First-principles data

[PBEsol (partly with r²SCAN force constants) + T-matrix and Boltzmann transport] c-boron nitride, substitutional Ge impurity at the B site (GeB), q = +1, no scattering by free electrons or holes (remark: the same calculation in r2SCAN missed its lab check on dopants that give free carriers; the defect's scattering is probably a little low; from a small supercell, whose images affect the defect strongly): defect concentration nd that lowers κL by 10% at 300 K = 2.8e+18 per cm³, defect concentration nd that lowers κL by 50% at 300 K = 6.1e+19 per cm³
[PBEsol (partly with r²SCAN force constants) + T-matrix and Boltzmann transport] diamond-cubic germanium (Fd-3m, #227), Hf substitutional (HfGe), uncharged defect, hafnium relaxed away from the ideal site, effectively an interstitial with an adjacent vacancy (remark: the same calculation in r2SCAN missed its lab check; rough, as its electronic state depends on the k-points; the host's gap nearly or wholly closes in this functional; rough, as an atom is too loosely held to be harmonic; sensitive to a small gap between the defect's levels): defect concentration nd that lowers κL by 10% at 300 K = 7.6e+17 per cm³, defect concentration nd that lowers κL by 50% at 300 K = 1.6e+19 per cm³
[PBEsol (partly with r²SCAN force constants) + T-matrix and Boltzmann transport] rhombohedral indium gallium zinc oxide (R3m, #160), substitutional Fe impurity at the Zn site (FeZn), ordered structure, charge state +1, 5 unpaired electrons, phonon-carrier scattering neglected, directionally averaged (remark: the same calculation in r2SCAN missed its lab check on dopants that give free carriers; the defect's scattering is probably a little low; leaves out scattering by the defect's spin or reorientation; the real, disordered material conducts heat much less well): defect concentration nd that lowers κL by 10% at 300 K = 3e+20 per cm³
[PBEsol (partly with r²SCAN force constants) + T-matrix and Boltzmann transport] 4H-silicon carbide, substitutional Nb impurity at the C site (NbC), 4H crystal, defect of charge +1, Nb sitting off the k-type C lattice site, carrier-phonon scattering omitted, orientation-averaged (remark: the same calculation in r2SCAN missed its lab check on dopants that give free carriers; the defect's scattering is probably a little low; from a small supercell, whose images affect the defect strongly): defect concentration nd that lowers κL by 10% at 300 K = 1.2e+18 per cm³, defect concentration nd that lowers κL by 50% at 300 K = 2.3e+19 per cm³
[HSE06 (partly with r²SCAN force constants) + T-matrix and Boltzmann transport] monoclinic gallium(III) oxide, substitutional Ni impurity at the Ga site (NiGa), octahedral Ga site, charge -1, 2 unpaired electrons, no free-carrier scattering, averaged over directions (remark: the same calculation in r2SCAN missed its lab check on dopants that give free carriers; the defect's scattering is probably a little low; leaves out scattering by the defect's spin or reorientation): defect concentration nd that lowers κL by 10% at 300 K = 5e+20 per cm³
[PBEsol (partly with r²SCAN force constants) + T-matrix and Boltzmann transport] ZB gallium arsenide, Na in an interstitial position (Na_{i}), q = +1, no scattering by free electrons or holes (remark: the same calculation in r2SCAN missed its lab check on dopants that give free carriers; the defect's scattering is probably a little low): defect concentration nd that lowers κL by 10% at 300 K = 3.1e+19 per cm³, defect concentration nd that lowers κL by 50% at 300 K = 5.9e+20 per cm³
[PBEsol (partly with r²SCAN force constants) + T-matrix and Boltzmann transport] zinc-blende AlAs (F-43m), interstitial Zn, charge +2, no free-carrier scattering (remark: the same calculation in r2SCAN missed its lab check on dopants that give free carriers; the defect's scattering is probably a little low): defect concentration nd that lowers κL by 10% at 300 K = 6e+18 per cm³, defect concentration nd that lowers κL by 50% at 300 K = 8.1e+19 per cm³
[PBEsol (partly with r²SCAN force constants) + T-matrix and Boltzmann transport] wurtzite aluminum nitride (P6_3mc, #186), substitutional Re impurity at the Al site (ReAl), neutral defect, directionally averaged (remark: the same calculation in r2SCAN missed its lab check): defect concentration nd that lowers κL by 10% at 300 K = 1.3e+18 per cm³, defect concentration nd that lowers κL by 50% at 300 K = 2.8e+19 per cm³
[HSE06 (partly with r²SCAN force constants) + T-matrix and Boltzmann transport] beta-silicon nitride, O in an interstitial position (O_{i}), neutral defect, directionally averaged (remark: the same calculation in r2SCAN missed its lab check; this method makes the pure crystal's conductivity far too high; a defect's relative effect may be much too large): defect concentration nd that lowers κL by 10% at 300 K = 1.4e+19 per cm³, defect concentration nd that lowers κL by 50% at 300 K = 2.7e+20 per cm³
[HSE06 (partly with r²SCAN force constants) + T-matrix and Boltzmann transport] diamond cubic silicon, Al in an interstitial position (Al_{i}), q = +1, no scattering by free electrons or holes (remark: the same calculation in r2SCAN missed its lab check on dopants that give free carriers; from a small supercell, whose images affect the defect strongly): defect concentration nd that lowers κL by 10% at 300 K = 1.3e+19 per cm³, defect concentration nd that lowers κL by 50% at 300 K = 2.5e+20 per cm³
[PBEsol (partly with r²SCAN force constants) + T-matrix and Boltzmann transport] C (Fd-3m), Ni on C's site, charge -1, 3 unpaired electrons, no free-carrier scattering (remark: the same calculation in r2SCAN missed its lab check on dopants that give free carriers; leaves out scattering by the defect's spin or reorientation; from a small supercell, whose images affect the defect strongly): defect concentration nd that lowers κL by 10% at 300 K = 1.6e+18 per cm³, defect concentration nd that lowers κL by 50% at 300 K = 2.5e+19 per cm³
[HSE06 (partly with r²SCAN force constants) + T-matrix and Boltzmann transport] wurtzite GaN (P63mc), K on Ga's site, charge -2, no free-carrier scattering, averaged over directions (remark: the same calculation in r2SCAN missed its lab check on dopants that give free carriers; the defect's scattering is probably a little low): defect concentration nd that lowers κL by 10% at 300 K = 4.3e+18 per cm³, defect concentration nd that lowers κL by 50% at 300 K = 6.1e+19 per cm³